Calculated properties

| formula | space group | system | theory | remark | result |
|---|---|---|---|---|---|
| α-zinc phosphide | P4$_2$/nmc | Ir$_{Zn}$ (site 1 of 3), 1 of 24 replaced | LDA | - | calculated gap between filled and empty levels 0.000 eV |
| Zr2BrCl5 | Amm2 | S substituting for Cl (site 1 of 3), 1 in 20 | HSE06+D3(BJ) | doubtful: a missing or small moment may come from starting with too little spin, or none | calculated gap between filled and empty levels 0.000 eV |
| In2AsSb | P1 | - | HSE06 | - | calculated gap between filled and empty levels 0.113 eV |
| Pt$_3$SnS$_4$Se$_4$ | P3m1 | - | OFR2 | - | calculated gap between filled and empty levels 0.054 eV |
| YGd$_3$O$_6$ | R$\bar{3}$ | N$_{O}$ (site 2 of 2), 8.33% N-doped | HSE06 | - | calculated gap between filled and empty levels 2.317 eV; net spin moment of the cell 43 μB; largest spin moment on one atom 6.947 μB |
| Cu2O | Pn-3m | Ru substituting for Cu, 1 in 16 | LDA | doubtful: the moment doesn't fit the electron count, so bands are partly filled on this k-mesh | calculated gap between filled and empty levels 0.000 eV |
| Ga$_2$In$_2$Se$_3$Te | P3m1 | - | LDA | - | calculated gap between filled and empty levels 0.186 eV |
| FeBaTeO$_6$ | P312 | - | HSE06 | - | calculated gap between filled and empty levels 2.799 eV; largest spin moment on one atom 1.981 μB |
| In4PAsSb2 | I-42m | neutral As interstitial, 32-atom cell | r2SCAN+D3(BJ)-ATM | - | calculated gap between filled and empty levels 0.000 eV |
| Ge$_{11}$Si | R3 | Vac$_{Ge}^{0}$ (site 3 of 7), periodic cell with 48 atoms | GFN1-xTB (tight binding) | - | calculated gap between filled and empty levels 0.000 eV |
| Sn$_2$ZnMg$_3$O$_8$ | Imm2 | Vac$_{Mg}^{0}$ (6-fold site), periodic cell with 28 atoms | CAM-B3LYP | - | calculated gap between filled and empty levels 4.465 eV; net spin moment of the cell 2 μB; largest spin moment on one atom 0.467 μB |
| GaIn$_3$As$_3$Sb | Pm | Zn$_{In}$ (next to 2 As and 2 Sb), 1 of 12 replaced | HSE06 | - | calculated gap between filled and empty levels 0.000 eV |
| beta-germanium nitride | P6$_3$/m | Ni$_{Ge}$, 1 of 18 replaced | DD-RSH-CAM | - | calculated gap between filled and empty levels 1.114 eV; net spin moment of the cell 4 μB; largest spin moment on one atom 2.277 μB |
| La4MnOSe6 | P63mc | Hf substituting for La (site 1 of 2), 1 in 8 | HSE06 | doubtful | calculated gap between filled and empty levels 0.128 eV |
| ordered Cd$_{0.5}$Hg$_{0.5}$Te | P3m1 | Bi$_{Te}$ (site 4 of 6), 1 of 24 replaced | HSE06 | - | calculated gap between filled and empty levels 0.000 eV |
| Te$_3$Se$_4$ | C2/m | - | r2SCAN+rVV10 | - | calculated gap between filled and empty levels 0.073 eV |
| β-copper tetraborate | - | Al$_{B}$ (site 2 of 2), 1 of 16 replaced | DD-RSH-CAM | - | calculated gap between filled and empty levels 8.894 eV; net spin moment of the cell 4 μB; largest spin moment on one atom 0.903 μB |
| Sr$_2$ZnAsBi | P$\bar{1}$ | Cs$_{Sr}$ (3-fold site), 1 of 12 replaced | GGA-PBEsol | - | calculated gap between filled and empty levels 0.000 eV |
| Hg$_2$Cd$_2$STe$_3$ | Pmm2 | P$_{Te}$ (site 1 of 3), 1 of 12 replaced | GGA-PBEsol | - | calculated gap between filled and empty levels 0.000 eV |
| CuScCaS$_2$Te | Cmcm | - | WC | - | calculated gap between filled and empty levels 0.064 eV |
| Ru$_2$Ge$_3$ | P$\bar{4}$c2 | Mg$_{Ru}$ (site 1 of 3), 1 of 16 replaced | DSH | - | calculated gap between filled and empty levels 0.075 eV |
| hexagonal tungsten disilicide | P6$_2$22 | Sn$_{Si}$, 1 of 18 replaced | r2SCAN+rVV10 | - | calculated gap between filled and empty levels 0.000 eV |
| SnGe$_2$SSe$_2$ | P1 | S$_{Se}^{0}$ (site 4 of 4), periodic cell with 36 atoms | HSE06 | doubtful: the k-points may have missed a band edge, or a crossing of bands | calculated gap between filled and empty levels 0.177 eV |
| Pd$_3$CaS$_4$ | Pm$\bar{3}$n | N$_{S}$, 1 of 16 replaced | HSE06 | - | calculated gap between filled and empty levels 0.058 eV; net spin moment of the cell 1 μB; largest spin moment on one atom 0.703 μB |